[DFT (PBEsol)] Hf2NbRh2B3 (Cmcm, orthorhombic): average volume per atom = 12.4 Å³/atom
[DFT (r2SCAN)] TiTa3Ni12 (P4/mmm, tetragonal): net spin moment = 0.00 μB per atom
[DFT (r2SCAN)] Li2CaO2 (P-3m1, trigonal), neutral V_O, μ_O at the O-rich limit: ΔEf = 7.27 eV
[DFT (r2SCAN)] TiTaMo (P3m1), (01-11) surface: surface energy = 2.50 J/m2
[DFT (r2SCAN)] KNaSrTaO4F (P21/c): net spin moment = 0.00 μB per atom
[r²SCAN+rVV10] HfSe2I2 (C2/m, monoclinic), (101) slab: surface energy = 0.23 J/m2
[DFT (r2SCAN)] Y3Zr2InSn2 (Cmcm, orthorhombic), (100) slab (remark: on the Y side of (100), next to Y and Zr): kinetic barrier to dissociative adsorption of CH4 gas with the r2SCAN meta-GGA = 0.33 eV, dissociation barrier of adsorbed CH4 (r2SCAN) = 0.57 eV, ETS for CH4 dissociation in r2SCAN = 0.33 eV, energy of dissociatively adsorbed CH4 with adjacent fragments, using the r²SCAN functional = -0.88 eV
[hybrid DFT (HSE06)] Cs3GaCrN4 (Pnna): calculated minimum direct band gap = 1.83 eV
[DFT (r2SCAN)] Mn5Co2N (Cmmm, orthorhombic), (010) slab: work function Φ = 3.82 eV
[DFT (r2SCAN)] TlW2O6 (Cmmm): average volume per atom = 14.6 Å³/atom
[r²SCAN+rVV10] K6MgTa2(PO4)6 (P-3, trigonal), (0001) slab: depth of the valence band maximum below the vacuum level in semilocal DFT = 5.51 eV, electron affinity χ from a semilocal functional = 1.41 eV
[RPBE] D023 MnPd3 (I4/mmm, tetragonal), (114) slab (remark: on (114), C next to Pd, O to Mn): RPBE energy barrier for dissociative chemisorption of CO2(g) = 1.33 eV, transition-state energy ETS for dissociative adsorption of CO2 with the RPBE functional = 1.33 eV
[hybrid DFT (HSE06)] ZnGa2Se4 (C2, monoclinic): calculated energy gap = 2.36 eV [measured: ZnGa2Se4 (phase not stated): band gap = 2.2 eV (298 K, approximate)]
[r²SCANh] Ca8PtGe15O40 (P2, monoclinic): calculated energy gap = 4.00 eV
[DFT (PBEsol)] BaZn2Ga2N4 (P42/m, tetragonal): area-weighted mean surface energy from the Wulff construction = 1.01 J/m2, surface area fraction of the dominant form on the equilibrium crystal shape = 36 %, degree of flatness of the equilibrium particle shape = 1, elongation of the Wulff shape = 1.38, equilibrium morphology sphericity = 0.92, E_f of a 5 nm nanoparticle = -0.321 eV atom⁻¹
[DFT (r2SCAN)] Ti5C4O2 (R-3m, rhombohedral): calculated density = 4.49 g/cm3, energy relative to the most stable decomposition products = 98 meV atom⁻¹, E_coh per atom = 6.97 eV atom⁻¹, electronic DOS g(EF) = 0.10 per eV per atom
[r²SCAN+U] Bi7Ni4AsO24 (P2/c, monoclinic): calculated density = 8.16 g/cm3, energy relative to the most stable decomposition products = 46 meV atom⁻¹
[r²SCAN+rVV10] YIr(CN)4 (I4/m): bulk modulus K = 20 GPa
[HSE06+D3] AgCu2AsS4 (I-4, tetragonal): enthalpy of formation = -0.20 eV atom⁻¹
[hybrid DFT (HSE06)] Sr4SnSe2S3 (Imm2, orthorhombic): calculated minimum direct band gap = 1.33 eV, calculated fundamental gap including spin–orbit effects = 1.30 eV
[hybrid DFT (HSE06)] In2WO6 (P321): average volume per atom = 12.2 Å³/atom
[DFT (r2SCAN)] Mg3Zr4N7 (R3m, rhombohedral): rigidity modulus = 77 GPa, Young's modulus E = 202 GPa
[DFT (PBEsol)] ZrCoSi (P-62m): average volume per atom = 14.3 Å³/atom
[DFT (r2SCAN)] Fe3Co2B3 (I-42m, tetragonal), (102) slab: surface energy = 2.35 J/m2
[r²SCAN+rVV10] Zn11SnTe8Se4 (P1): rigidity modulus = 23 GPa, Young's modulus E = 59 GPa
[r²SCAN+rVV10] GeTaSe2 (P-6m2, hexagonal): calculated density = 7.84 g/cm3, energy relative to the most stable decomposition products = 208 meV atom⁻¹, E_coh per atom = 4.95 eV atom⁻¹, electronic DOS g(EF) = 0.49 per eV per atom
[DFT (r2SCAN)] Sc2Zr5GeSe14 (P-1, triclinic): calculated energy gap = 1.03 eV
[evGW0] Mg4RuBr4Cl6 (C2/m): calculated energy gap = 3.66 eV
[DFT (r2SCAN)] FeAl (R-3m, rhombohedral) (remark: the magnetic order is undecided): net spin moment = 1.15 μB per atom
[DFT (r2SCAN)] Mn40Fe15Be (P1, triclinic): calculated density = 7.04 g/cm3, energy relative to the most stable decomposition products = 101 meV atom⁻¹, E_coh per atom = 3.53 eV atom⁻¹, electronic DOS g(EF) = 0.75 per eV per atom
[r²SCAN+rVV10] Mg26BeO27 (Fm-3m): net spin moment = 0.00 μB per atom
[hybrid DFT (HSE06)] Gd8RuTa7O32 (C2): calculated fundamental gap including spin–orbit effects = 2.72 eV